crystal & space group & system & functional & remark & result \\
\hline
V2MnSn3Si3 & C2 & - & PET-OMat-S (machine-learned potential) & - & bulk modulus 116 GPa \\
Si$_2$C (disilicon carbide) & Cm & N$_{\mathrm{C}}$ defect (site 3 of 4), 12.5% N doping & DFT (r2SCAN) & - & lattice constant a 14.56 Å; lattice constant b 3.330 Å; lattice constant c 7.216 Å; mean distance from the doped site to its nearest neighbour 1.580 Å; change in volume per atom -0.400 % \\
(10$\bar{1}$0)-oriented Ca$_3$PdIn$_3$Sn$_2$ surface & P$\bar{6}$2m & 19.6 Å thin film & BEEF-vdW & doubtful & density of states within about 0.2 eV of the Fermi level 0.468 states/eV per atom \\
Nb$_2$MoWO$_{10}$ & P$\bar{4}$m2 & - & CHGNet 0.3.0 (machine-learned potential) & - & volume 15 Å³ per atom \\
Mo2P3As & Cm & (010) surface, 6.3 Å film & DFT (r2SCAN) & - & mean distance to the nearest neighbour 2.308 Å; distance between the film's outermost nuclei 5.181 Å; shortest distance between two atoms 2.199 Å \\
InAlO3 & R3c & (11-20) surface, 10.3 Å film & HISS & doubtful: it includes the strain energy of another functional's geometry & surface energy 1.6 J/m² \\
W$_3$Mo$_3$Al$_2$ & R32 & Ge$_{\mathrm{Al}}$ defect, 1 in every 8 substituted & vdW-DF-cx & - & density of states within about 0.4 eV of the Fermi level 0.438 states/eV per atom \\
AlSb & F-43m & Fe substituting for Al, 1 in 27 & r²SCAN+rVV10 & - & net spin moment of the cell 5 μB; largest spin moment on one atom 3.620 μB \\
Sc$_4$BiTe$_3$ & Pmmm & - & DFT (PBEsol) & - & density of states within about 0.4 eV of the Fermi level 0.677 states/eV per atom \\
Ti2Ni2Ag & P4/mbm & Ta substituting for Ti, 1 in 12 & GAM & - & density of states within about 0.4 eV of the Fermi level 1.048 states/eV per atom \\
(11$\bar{2}$0)-oriented LaOH surface & R$\bar{3}$m & 8.0 Å thin film & r²SCAN+D4+SOC & - & theoretical band gap 3.2 eV \\
Sr$_2$SnO$_4$ (strontium orthostannate) & Cmce & Sc$_{\mathrm{Sn}}$ defect, 16.7% Sc doping & DFT-LDA & - & net spin moment of the cell 1 μB; largest spin moment on one atom 0.194 μB \\
In4NP3 & P3m1 & neutral P vacancy (site 1 of 3), 32-atom cell & hybrid DFT (HSE06) & - & theoretical gap between filled and empty levels 0.000 eV \\
Ta$_2$Nb$_2$W$_7$Mo & P3m1 & neutral V$_{\mathrm{Nb}}$ defect (14-fold site), 36-atom host supercell, chemical potentials taken from the elemental phases & DFT (r2SCAN) & - & formation energy 4.5 eV \\
VPd2NiGe2 & P21/m & (100) surface, 18.6 Å film & HSEsol & doubtful: it includes the strain energy of another functional's geometry & surface energy 1.1 J/m² \\
Y$_4$BSe$_3$ & Cmmm & - & HSEsol & - & bulk modulus 86 GPa \\
SrAg$_5$In & I$\bar{4}$m2 & - & SevenNet-0 (machine-learned potential) & - & volume 22 Å³ per atom \\
Ti$_2$AgCuAl$_2$ & Amm2 & neutral V$_{\mathrm{Ag}}$ defect (12-fold site), 36-atom supercell & DFT (r2SCAN) & - & mean outward shift of the defect site's first shell of neighbours -0.069 Å; largest shift of a host atom 0.222 Å \\
Zr$_3$Ge & P1 & neutral Zr$_{\mathrm{i}}$ defect, 32-atom supercell, Zr-rich conditions & PET-OMAD-S (machine-learned potential) & - & formation energy 3.0 eV \\
Zr$_2$VS$_4$Te$_2$ & Cm & neutral H$_{\mathrm{i}}$ defect, 27-atom supercell & r²SCAN+D3(BJ) & - & largest shift of a host atom 0.260 Å \\
AgCu$_5$ & P4/mmm & - & DFT (r2SCAN) & - & volume 12 Å³ per atom \\
Y$_5$Co$_2$Si & Fmmm & Zn$_{\mathrm{Co}}$ defect (site 1 of 2), 1 in every 8 substituted & HISS & doubtful: it relaxed to a cell whose proportions differ from the given one's by over 8% & density of states within about 0.4 eV of the Fermi level 0.608 states/eV per atom \\
L10 VIr & P4/mmm & Al substituting for Ir, 1 in 16 & DFT (PBEsol) & - & density of states within about 0.4 eV of the Fermi level 0.961 states/eV per atom \\
(11$\bar{2}$0)-oriented LaPtPdIn surface & P$\bar{6}$m2 & 4.6 Å thin film & optB88-vdW & - & work function 3.6 eV \\